First-principles data

We ran PBE on the rhombohedral Sb (0001) surface (3.7 Å thick layer) and found that its surface formation energy is 0.14 J/m².